Relaxed structures from a DFT study of these cases:
- an O vacancy with added H near the interface of monoclinic HfO2(001) on amorphous SiO2
- an O vacancy near the interface of monoclinic HfO2(001) on amorphous SiO2

They can include metastable forms and reference structures, such as a clean host or a free molecule. Learned potentials proposed many of the starting structures, and made any amorphous part.

A periodic cell (Hf50O177Si39, charge -1, net moment 1 μB), relaxed in HSE06:
266
Lattice="11.4649 0 0 0.1224 11.5557 0 0 0 26.6217" pbc="T T T"
O 0.517 4.071 0.046
O 10.485 1.82 0.101
O 2.866 8.638 0.083
O 7.928 8.829 0.097
O 3.443 11.313 0.094
O 1.178 6.723 0.206
O 6.14 4.146 0.296
O 2.762 2.289 0.501
O 9.617 5.283 0.512
O 0.574 9.293 0.506
O 7.446 0.257 0.595
O 5.442 7.026 0.729
Hf 5.68 11.401 0.672
Hf 3.539 6.776 0.928
Hf 9.981 9.005 0.971
Hf 0.768 2.217 1.223
Hf 7.738 4.48 1.242
Hf 9.104 0.783 1.408
Hf 4.707 3.187 1.386
Hf 0.113 5.574 1.584
Hf 2.387 10.084 1.56
O 3.6 4.903 1.744
Hf 6.8 7.992 1.674
O 1.181 0.304 1.778
O 8.296 2.679 1.809
O 5.835 9.736 1.882
O 10.615 7.344 1.997
O 5.447 1.435 2.348
O 7.716 6.163 2.441
O 10.105 10.681 2.391
O 0.887 3.763 2.532
O 3.261 8.339 2.562
O 10.803 1.729 2.735
O 8.598 8.659 2.708
O 6.28 4.005 2.81
O 1.643 6.253 2.832
O 3.827 10.944 2.792
O 3.518 2.844 3.204
O 10.296 5.1 3.206
O 8.109 0.544 3.263
O 1.22 9.723 3.265
O 5.858 7.574 3.471
Hf 7.121 2.282 3.684
Hf 2.6 4.611 3.699
Hf 9.476 6.961 3.706
Hf 0.313 11.545 3.663
Hf 4.813 9.342 3.756
Hf 3.938 1.047 4.028
Hf 1.747 7.92 4.143
Hf 8.642 10.296 4.104
Hf 10.845 3.344 4.152
Hf 6.291 5.682 4.167
O 1.909 0.775 4.407
O 8.841 3.002 4.506
O 4.297 5.38 4.472
O 6.632 10.014 4.462
O 11.205 7.536 4.576
O 5.834 1.313 5.028
O 10.519 10.553 5.048
O 1.284 3.636 5.081
O 8.191 5.932 5.08
O 3.62 8.251 5.161
O 11.134 1.466 5.346
O 6.588 3.773 5.36
O 2.051 6.077 5.421
O 8.937 8.39 5.351
O 4.359 10.717 5.355
O 3.56 2.052 5.863
O 10.475 4.4 5.918
O 1.34 8.976 5.918
O 8.251 11.326 5.902
O 5.931 6.602 6.022
Hf 1.568 1.735 6.293
Hf 8.469 4.026 6.328
Hf 6.256 10.969 6.303
Hf 3.909 6.352 6.388
Hf 10.83 8.621 6.353
Hf 9.866 0.419 6.744
Hf 5.282 2.741 6.71
Hf 0.739 5.067 6.795
Hf 7.678 7.356 6.77
Hf 3.083 9.643 6.772
O 4.349 4.529 7.126
O 6.722 9.154 7.111
O 2.13 11.448 7.055
O 8.984 2.249 7.181
O 11.325 6.881 7.273
O 6.17 1.039 7.676
O 1.59 3.35 7.68
O 8.543 5.647 7.697
O 10.849 10.269 7.659
O 3.986 7.948 7.774
O 6.989 3.56 7.938
O 4.762 10.518 7.943
O 0.07 1.27 7.969
O 9.32 8.183 8.001
O 2.433 5.895 8.054
O 8.763 0.07 8.509
O 4.194 2.404 8.468
O 1.987 9.286 8.527
O 11.075 4.697 8.567
O 6.636 7.043 8.62
Hf 5.679 8.835 8.946
Hf 1.097 11.127 8.904
Hf 7.859 1.856 8.961
Hf 3.3 4.198 8.995
Hf 10.202 6.531 9.089
Hf 4.669 0.619 9.313
Hf 7.071 5.167 9.288
Hf 0.063 2.9 9.361
Hf 9.399 9.809 9.387
Hf 2.482 7.517 9.499
O 2.683 0.273 9.705
O 5.092 4.827 9.779
O 7.407 9.472 9.809
O 9.559 2.44 9.935
O 0.557 6.952 9.998
O 11.28 10.188 10.216
O 6.51 0.88 10.332
O 1.893 3.262 10.262
O 8.84 5.411 10.337
O 4.461 7.784 10.388
O 7.253 3.341 10.547
O 5.141 10.252 10.523
O 0.461 1.057 10.587
O 9.816 7.998 10.612
O 2.888 5.618 10.681
O 4.222 1.798 10.983
O 2.093 8.8 11.125
O 8.99 11.023 11.082
O 11.105 4.005 11.173
Hf 4.983 6.004 11.482
Hf 2.326 1.272 11.586
Hf 9.065 3.741 11.582
Hf 7.101 10.488 11.632
Hf 0.098 8.277 11.72
Hf 10.626 0.036 11.85
Hf 1.379 4.703 11.88
Hf 3.863 9.457 11.919
Hf 5.961 2.203 11.954
O 3.043 11.149 12.307
O 4.933 4.009 12.53
O 6.647 6.337 12.489
O 1.43 6.827 12.592
O 7.825 8.971 12.608
O 11.005 9.869 12.706
O 9.655 1.699 12.825
O 2.454 3.085 12.759
O 7.27 0.633 12.884
Hf 8.332 7.168 12.972
O 3.933 7.666 13.009
O 7.578 3.067 13.057
O 5.501 10.322 13.1
O 0.733 0.69 13.166
O 9.236 5.05 13.182
O 10.481 7.109 13.339
O 4.873 1.367 13.468
Si 3.681 3.808 13.548
Si 8.254 1.704 13.641
O 0.385 4.713 13.593
Si 2.663 6.889 13.633
O 3.099 5.328 13.665
Si 10.573 5.56 13.986
Si 5.215 11.5 14.201
O 1.583 9.841 14.286
Si 0.864 11.327 14.483
O 3.907 3.252 15.003
O 2.219 7.431 15.09
O 3.983 10.927 15.064
O 10.821 11.098 15.078
O 8.183 1.671 15.268
O 6.181 0.126 15.39
O 10.444 5.327 15.59
Si 1.577 8.834 15.567
O 1.603 0.422 15.71
Si 8.344 7.701 15.734
O 8.949 9.257 15.756
O 11.507 8.725 16.029
Si 10.374 9.899 16.086
Si 6.888 1.299 16.216
Si 2.968 11.091 16.28
Si 4.574 3.457 16.444
O 6.85 7.769 16.388
O 5.969 2.631 16.467
O 4.703 5.056 16.661
O 2.455 9.597 16.701
O 9.145 6.954 17.008
Si 10.323 5.869 17.107
O 3.492 2.913 17.507
O 3.488 0.277 17.553
O 0.262 6.54 17.56
O 4.642 7.608 17.603
O 10.376 10.536 17.558
O 7.236 0.705 17.685
Si 6.149 8.23 17.746
Si 4.257 6.052 17.864
O 6.355 9.817 17.879
O 2.696 5.942 18.191
O 10.076 4.725 18.278
Si 3.1 1.619 18.371
O 1.531 1.574 18.729
Si 7.063 11.015 18.698
Si 1.278 6.382 18.794
O 5.109 5.518 19.13
Si 10.105 10.631 19.128
O 6.704 7.611 19.155
O 8.498 10.641 19.376
O 1.419 7.761 19.606
O 10.716 0.41 19.658
O 4.014 1.683 19.687
Si 10.777 4.413 19.733
O 0.689 5.261 19.796
Si 0.438 1.464 19.923
O 10.805 9.386 19.903
O 5.982 11.331 19.86
O 11.152 2.877 20.008
Si 6.187 6.338 19.994
O 7.431 5.388 20.329
Si 0.786 8.938 20.483
O 1.857 10.164 20.469
Si 4.873 0.748 20.675
O 9.838 4.825 20.989
O 1.263 1.031 21.273
O 5.432 6.736 21.384
O 5.904 1.681 21.487
Si 8.36 4.983 21.581
Si 2.256 11.246 21.62
O 3.864 11.53 21.58
O 5.229 4.139 21.972
O 0.599 8.484 22.033
O 7.767 3.578 22.195
Si 6.268 2.963 22.372
Si 5.026 5.654 22.514
O 8.306 6.189 22.685
O 1.764 10.59 23.043
O 3.538 5.788 23.069
Si 0.772 9.325 23.402
O 5.995 5.832 23.795
O 6.042 2.43 23.892
O 10.797 9.814 23.924
Si 7.385 6.6 23.97
O 7.098 8.158 24.242
O 10.122 0.686 24.328
O 11.236 2.964 24.415
O 1.695 4.671 24.352
Si 3.21 5.16 24.535
O 8.29 10.378 24.474
O 3.511 1.413 24.584
O 1.328 8.386 24.592
O 10.694 5.476 24.751
Si 9.813 10.743 24.787
Si 4.789 2.411 24.889
O 4.131 3.873 24.9
Si 0.323 4.342 25.062
Si 11.085 1.593 25.207
O 8.129 6.015 25.288
Si 7.27 9.403 25.283
O 1.117 1.048 25.671
O 3.445 6.208 25.681
O 5.945 10.197 25.697
Si 9.668 6.196 25.767
Si 2.751 1.078 25.98
O 10.128 7.7 26
Si 1.369 8.203 26.192
O 5.19 1.822 26.362
O 9.97 10.738 26.402

A periodic cell (Hf50O177Si39, charge -2), relaxed in HSE06:
266
Lattice="11.4649 0 0 0.1224 11.5557 0 0 0 26.6217" pbc="T T T"
O 0.525 4.065 0.05
O 10.505 1.809 0.103
O 2.877 8.631 0.083
O 7.939 8.819 0.092
O 3.463 11.308 0.093
O 1.183 6.719 0.197
O 6.173 4.143 0.299
O 2.777 2.285 0.498
O 9.628 5.284 0.502
O 0.587 9.291 0.502
O 7.462 0.25 0.597
O 5.447 7.024 0.734
Hf 5.694 11.397 0.692
Hf 3.546 6.771 0.949
Hf 9.996 8.999 0.976
Hf 0.786 2.21 1.232
Hf 7.766 4.471 1.255
Hf 9.121 0.775 1.415
Hf 4.739 3.182 1.394
Hf 0.131 5.57 1.589
Hf 2.406 10.077 1.566
O 3.626 4.891 1.741
Hf 6.815 7.981 1.679
O 1.202 0.296 1.774
O 8.325 2.672 1.814
O 5.859 9.728 1.884
O 10.639 7.341 1.999
O 5.469 1.422 2.344
O 7.734 6.156 2.442
O 10.126 10.672 2.386
O 0.908 3.758 2.531
O 3.283 8.332 2.565
O 10.825 1.72 2.735
O 8.617 8.65 2.699
O 6.303 3.99 2.814
O 1.675 6.246 2.821
O 3.854 10.935 2.787
O 3.545 2.835 3.202
O 10.308 5.09 3.19
O 8.134 0.539 3.264
O 1.239 9.712 3.263
O 5.878 7.567 3.473
Hf 7.156 2.28 3.703
Hf 2.626 4.601 3.705
Hf 9.495 6.955 3.712
Hf 0.337 11.54 3.67
Hf 4.836 9.336 3.767
Hf 3.968 1.039 4.036
Hf 8.665 10.285 4.11
Hf 10.867 3.342 4.164
Hf 6.312 5.673 4.18
Hf 1.771 7.911 4.157
O 1.938 0.762 4.399
O 8.868 2.997 4.518
O 4.321 5.368 4.468
O 6.654 10.009 4.456
O 11.232 7.501 4.591
O 5.865 1.311 5.026
O 10.545 10.548 5.04
O 1.314 3.629 5.072
O 8.214 5.931 5.081
O 3.646 8.241 5.169
O 11.165 1.462 5.34
O 8.964 8.388 5.329
O 6.621 3.773 5.365
O 2.085 6.071 5.424
O 4.385 10.707 5.356
O 3.594 2.04 5.86
O 10.506 4.42 5.904
O 1.363 8.973 5.911
O 8.274 11.317 5.895
O 5.95 6.59 6.019
Hf 1.603 1.718 6.296
Hf 6.277 10.953 6.314
Hf 8.493 4.037 6.361
Hf 3.938 6.341 6.405
Hf 10.851 8.607 6.362
Hf 9.889 0.417 6.748
Hf 5.321 2.739 6.724
Hf 0.783 5.043 6.804
Hf 7.703 7.352 6.781
Hf 3.106 9.616 6.796
O 4.373 4.517 7.121
O 6.722 9.14 7.099
O 2.173 11.431 7.053
O 9.027 2.257 7.181
O 11.422 6.899 7.331
O 10.873 10.258 7.639
O 6.191 1.022 7.673
O 1.621 3.323 7.652
O 8.599 5.663 7.7
O 4.012 7.923 7.794
O 7.018 3.563 7.948
O 9.341 8.181 7.95
O 0.105 1.241 7.959
O 4.776 10.502 7.951
O 2.465 5.871 8.083
O 8.778 0.074 8.485
O 4.227 2.394 8.465
O 11.097 4.658 8.521
O 1.996 9.248 8.537
O 6.663 7.042 8.608
Hf 1.144 11.117 8.906
Hf 7.868 1.862 8.96
Hf 3.38 4.199 9.023
Hf 5.688 8.815 8.968
Hf 10.253 6.493 9.074
Hf 4.687 0.605 9.323
Hf 0.086 2.878 9.347
Hf 7.114 5.216 9.398
Hf 9.422 9.817 9.355
Hf 2.507 7.46 9.577
O 2.706 0.272 9.724
O 5.146 4.828 9.79
O 7.422 9.501 9.754
O 9.586 2.37 9.931
O 1.905 3.339 10.224
O 0.614 6.632 10.218
O 11.264 10.315 10.184
O 6.511 0.878 10.334
O 8.975 5.356 10.3
O 4.449 7.799 10.441
O 7.302 3.297 10.543
O 9.977 8.044 10.458
O 5.155 10.254 10.529
O 0.512 1.113 10.602
O 2.999 5.646 10.728
O 4.22 1.829 10.971
O 11.101 3.932 11.144
O 2.029 8.793 11.107
O 8.986 10.997 11.089
Hf 2.331 1.35 11.61
Hf 9.087 3.685 11.575
Hf 5.076 5.997 11.574
Hf 7.107 10.438 11.625
Hf 1.299 4.867 11.748
Hf 10.63 0.068 11.812
Hf 11.519 8.247 11.806
Hf 3.807 9.501 11.919
Hf 5.956 2.198 11.958
O 3.016 11.204 12.326
O 7.764 8.796 12.439
O 4.926 4.002 12.515
O 2.42 3.206 12.718
O 1.43 6.891 12.689
O 11.016 9.906 12.688
O 9.635 1.725 12.813
O 7.28 0.598 12.891
Hf 8.011 6.955 12.944
O 7.549 3.053 13.074
O 6.18 6.446 13.135
O 5.502 10.321 13.093
O 0.695 0.709 13.182
O 9.162 5.053 13.16
O 3.815 7.911 13.16
O 10.395 7.132 13.276
O 4.876 1.358 13.463
Si 3.648 3.896 13.521
O 0.327 4.776 13.489
Si 8.236 1.691 13.641
O 3.201 5.443 13.716
Si 2.66 6.967 13.727
Si 10.517 5.607 13.926
Si 5.204 11.49 14.192
O 1.537 9.839 14.323
Si 0.818 11.329 14.485
O 3.873 3.273 14.961
O 3.957 10.942 15.056
O 10.775 11.099 15.085
O 2.165 7.424 15.204
O 8.165 1.662 15.272
O 6.16 0.113 15.396
O 10.428 5.342 15.536
Si 1.54 8.849 15.62
O 1.564 0.433 15.71
Si 8.299 7.654 15.691
O 8.917 9.212 15.68
O 11.471 8.746 16.084
Si 10.309 9.887 16.067
Si 6.858 1.301 16.206
Si 2.941 11.113 16.268
O 5.93 2.63 16.441
Si 4.54 3.471 16.4
O 6.827 7.772 16.398
O 4.683 5.065 16.651
O 2.427 9.633 16.734
O 9.116 6.939 16.988
Si 10.299 5.862 17.059
O 3.471 0.306 17.536
O 3.456 2.936 17.474
O 0.237 6.525 17.531
O 10.24 10.522 17.543
O 4.617 7.62 17.608
O 7.201 0.723 17.687
Si 6.126 8.24 17.743
Si 4.233 6.06 17.848
O 6.332 9.828 17.881
O 10.058 4.707 18.23
O 2.674 5.951 18.185
Si 3.074 1.647 18.345
O 1.504 1.592 18.709
Si 7.024 11.034 18.698
Si 1.246 6.379 18.767
O 5.078 5.528 19.123
Si 10.046 10.633 19.118
O 6.675 7.626 19.16
O 8.447 10.671 19.413
O 10.689 0.408 19.612
O 1.363 7.759 19.586
O 3.978 1.721 19.672
Si 10.747 4.409 19.691
O 0.662 5.25 19.766
O 5.927 11.35 19.845
Si 0.404 1.466 19.891
O 10.761 9.396 19.897
O 11.109 2.873 19.984
Si 6.156 6.348 19.985
O 7.396 5.389 20.313
Si 0.744 8.939 20.468
O 1.819 10.162 20.45
Si 4.828 0.776 20.656
O 9.809 4.832 20.945
O 1.216 1.029 21.249
O 5.411 6.743 21.383
O 5.866 1.694 21.477
Si 8.339 4.988 21.553
Si 2.216 11.249 21.597
O 3.82 11.551 21.555
O 5.216 4.149 21.978
O 0.577 8.483 22.021
O 7.753 3.58 22.17
Si 6.254 2.969 22.364
Si 5.02 5.665 22.52
O 8.299 6.194 22.658
O 1.741 10.592 23.023
O 3.537 5.799 23.085
Si 0.762 9.319 23.393
O 6.002 5.844 23.79
O 6.052 2.429 23.884
O 10.786 9.802 23.918
Si 7.395 6.608 23.956
O 7.11 8.165 24.233
O 10.139 0.678 24.328
O 11.247 2.956 24.419
O 1.712 4.652 24.36
Si 3.221 5.157 24.55
O 8.291 10.386 24.477
O 3.528 1.412 24.586
O 1.336 8.393 24.585
O 10.713 5.473 24.746
Si 9.816 10.74 24.79
Si 4.805 2.409 24.893
O 4.154 3.874 24.898
Si 0.335 4.334 25.067
Si 11.103 1.583 25.211
O 8.152 6.018 25.26
Si 7.276 9.403 25.288
O 1.136 1.035 25.66
O 3.452 6.202 25.696
O 5.952 10.194 25.703
Si 9.685 6.196 25.758
Si 2.768 1.073 25.983
O 10.144 7.699 25.994
Si 1.38 8.201 26.188
O 5.211 1.823 26.362
O 9.981 10.73 26.401

A periodic cell (HHf50O177Si39, charge +3), relaxed in HSE06:
267
Lattice="11.4649 0 0 0.1224 11.5557 0 0 0 26.6217" pbc="T T T"
O 0.527 4.085 0.04
O 10.485 1.837 0.093
O 2.882 8.651 0.072
O 7.947 8.85 0.106
O 3.443 11.33 0.096
O 1.198 6.742 0.222
O 6.124 4.157 0.306
O 2.779 2.303 0.51
O 9.636 5.295 0.54
O 0.592 9.309 0.496
O 7.447 0.274 0.604
Hf 5.686 11.405 0.627
O 5.482 7.032 0.719
Hf 3.574 6.795 0.883
Hf 10.002 9.02 0.95
Hf 0.776 2.242 1.194
Hf 7.736 4.503 1.225
Hf 9.116 0.797 1.378
Hf 4.696 3.199 1.364
Hf 2.393 10.102 1.528
Hf 0.124 5.594 1.562
Hf 6.822 8.015 1.658
O 1.183 0.32 1.782
O 8.287 2.697 1.813
O 3.605 4.934 1.769
O 5.849 9.753 1.899
O 10.628 7.365 2.018
O 5.454 1.473 2.371
O 10.114 10.706 2.403
O 0.897 3.784 2.534
O 7.736 6.181 2.464
O 3.266 8.362 2.562
O 10.811 1.758 2.731
O 8.608 8.678 2.733
O 6.291 4.044 2.822
O 3.828 10.966 2.796
O 1.63 6.271 2.861
O 3.511 2.857 3.215
O 10.311 5.121 3.231
O 8.114 0.556 3.272
O 1.223 9.737 3.261
O 5.854 7.58 3.467
Hf 0.199 -0.001 3.621
Hf 7.12 2.293 3.645
Hf 2.615 4.63 3.668
Hf 9.489 6.969 3.688
Hf 4.816 9.351 3.723
Hf 3.954 1.062 4.002
Hf 10.849 3.361 4.119
Hf 6.303 5.708 4.146
Hf 1.75 7.942 4.104
Hf 8.648 10.313 4.078
O 1.918 0.789 4.425
O 8.842 3.039 4.505
O 4.312 5.387 4.511
O 6.644 9.999 4.501
O 11.209 7.567 4.588
O 5.839 1.318 5.039
O 1.284 3.641 5.105
O 8.196 5.933 5.128
O 10.522 10.548 5.056
O 3.619 8.256 5.165
O 11.127 1.462 5.339
O 6.583 3.788 5.377
O 2.055 6.081 5.439
O 8.937 8.386 5.41
O 4.362 10.723 5.355
O 3.572 2.078 5.894
O 1.345 8.998 5.92
O 8.263 11.332 5.923
O 10.487 4.399 5.951
O 5.948 6.66 6.043
Hf 1.576 1.744 6.251
Hf 8.479 4.067 6.28
Hf 10.846 8.645 6.319
Hf 6.269 10.98 6.274
Hf 3.923 6.384 6.354
Hf 9.894 0.414 6.679
Hf 5.287 2.776 6.673
Hf 3.087 9.673 6.724
Hf 0.769 5.061 6.751
Hf 7.687 7.366 6.782
O 8.959 2.235 7.138
O 2.124 11.463 7.071
O 4.39 4.584 7.192
O 6.777 9.177 7.218
O 11.3 6.863 7.254
O 6.18 1.091 7.665
O 1.643 3.379 7.73
O 10.84 10.296 7.665
O 8.56 5.663 7.785
O 3.988 7.985 7.788
O 4.777 10.535 7.927
O 0.08 1.3 7.95
O 7.005 3.643 7.96
O 2.426 5.941 8.065
O 9.339 8.19 8.107
O 4.245 2.467 8.526
O 1.974 9.308 8.517
O 8.739 0.041 8.556
O 11.114 4.698 8.62
O 6.615 7.013 8.695
Hf 7.893 1.874 8.827
Hf 5.635 8.807 8.933
Hf 1.043 11.112 8.859
Hf 3.316 4.243 8.972
Hf 10.261 6.5 9.007
Hf 4.617 0.634 9.235
Hf 0.18 2.887 9.345
Hf 7.068 5.167 9.328
Hf 2.458 7.57 9.436
Hf 9.32 9.825 9.381
O 2.668 0.265 9.683
O 9.633 2.413 9.853
O 5.126 4.904 9.955
O 0.482 7.142 9.958
O 7.357 9.372 9.996
O 11.175 10.124 10.223
O 6.551 0.833 10.252
O 2.014 3.185 10.322
O 4.38 7.765 10.416
O 0.436 0.982 10.55
O 7.345 3.279 10.488
O 8.863 5.404 10.487
O 5.072 10.279 10.476
O 2.815 5.621 10.653
O 9.639 7.874 10.867
O 4.319 1.656 11.053
O 2.067 8.886 11.127
O 11.242 3.883 11.248
O 8.906 10.881 11.243
Hf 6.926 10.766 11.434
Hf 2.303 1.212 11.531
Hf 9.258 3.495 11.552
Hf 4.675 5.995 11.671
Hf 6.082 2.338 11.787
O 6.666 6.389 11.803
Hf 0.131 8.272 11.761
Hf 10.736 11.516 11.846
Hf 3.806 9.484 11.893
Hf 1.577 4.579 12.029
Hf 8.636 6.675 12.173
O 3.129 11.2 12.401
O 4.984 3.875 12.582
O 1.428 6.913 12.626
O 10.986 9.835 12.749
O 7.159 0.798 12.833
O 9.604 1.674 12.778
O 2.538 2.884 12.848
O 7.631 3.161 13.021
O 9.384 4.95 13.044
O 3.977 7.756 13.025
O 0.71 0.624 13.1
O 5.617 10.445 13.053
O 3.269 5.437 13.271
O 10.444 7.054 13.301
O 4.772 1.56 13.605
Si 3.974 3.047 13.597
Si 2.694 6.916 13.632
Si 8.217 1.782 13.651
O 0.496 4.751 13.667
Si 10.629 5.539 13.988
Si 5.107 0.008 14.214
O 7.921 7.069 14.326
O 1.629 9.806 14.256
H 7.032 6.705 14.422
Si 0.909 11.295 14.451
O 3.819 3.475 15.092
O 2.314 7.418 15.114
O 4.045 10.912 15.05
O 10.884 11.08 15.094
O 6.22 0.247 15.339
O 8.196 1.744 15.258
O 9.06 9.137 15.426
O 10.325 5.274 15.541
O 1.68 0.454 15.604
Si 1.652 8.83 15.574
Si 8.309 7.779 15.841
O 0.111 8.695 16.01
Si 10.412 9.83 16.019
Si 6.891 1.407 16.238
Si 3.013 11.145 16.27
O 5.977 2.746 16.384
O 6.841 7.901 16.431
Si 4.59 3.598 16.503
O 4.784 5.186 16.707
O 2.491 9.655 16.688
O 9.139 6.936 16.924
Si 10.302 5.804 17.082
O 3.53 0.401 17.486
O 0.245 6.473 17.473
O 10.124 10.323 17.495
O 3.558 3.031 17.583
O 4.629 7.717 17.622
O 7.195 0.806 17.694
Si 6.114 8.345 17.819
Si 4.254 6.156 17.91
O 6.363 9.923 17.86
O 2.684 6.013 18.144
O 10.006 4.707 18.249
Si 3.114 1.705 18.38
O 1.535 1.652 18.655
Si 7.034 11.116 18.735
Si 1.24 6.358 18.751
Si 10.05 10.61 19.082
O 5.081 5.643 19.189
O 6.703 7.704 19.186
O 10.761 0.386 19.39
O 8.463 10.745 19.403
O 1.291 7.735 19.561
O 3.978 1.718 19.717
Si 10.74 4.379 19.708
O 0.675 5.19 19.703
Si 0.417 1.456 19.821
O 11.07 2.833 19.948
O 10.741 9.4 19.899
O 5.928 11.381 19.863
Si 6.199 6.423 20.048
O 7.448 5.467 20.328
O 1.822 10.113 20.441
Si 0.719 8.919 20.476
Si 4.817 0.774 20.713
O 9.837 4.837 20.963
O 1.196 0.988 21.177
O 5.471 6.805 21.448
O 5.849 1.69 21.53
Si 8.363 4.994 21.575
Si 2.197 11.22 21.579
O 3.801 11.527 21.568
O 5.253 4.184 21.96
O 0.538 8.466 22.024
O 7.769 3.574 22.142
Si 6.267 2.988 22.369
Si 5.042 5.685 22.536
O 8.317 6.159 22.721
O 1.698 10.592 23.009
O 3.545 5.798 23.064
Si 0.737 9.311 23.388
O 5.993 5.833 23.836
O 6.063 2.483 23.905
Si 7.392 6.584 23.995
O 10.771 9.785 23.953
O 10.143 0.684 24.319
O 1.693 4.691 24.344
O 7.133 8.15 24.254
O 11.236 2.977 24.404
Si 3.211 5.163 24.52
O 8.279 10.411 24.49
O 3.528 1.42 24.58
O 1.329 8.386 24.578
O 10.69 5.487 24.76
Si 9.809 10.755 24.786
Si 4.801 2.427 24.883
O 4.118 3.877 24.928
Si 0.324 4.354 25.046
Si 11.089 1.608 25.192
O 8.122 6.01 25.336
Si 7.283 9.402 25.276
O 1.125 1.089 25.692
O 3.453 6.214 25.67
O 5.946 10.176 25.708
Si 9.67 6.196 25.778
Si 2.764 1.099 25.97
O 10.139 7.698 26.026
Si 1.383 8.214 26.172
O 5.197 1.825 26.363
O 9.968 10.764 26.413
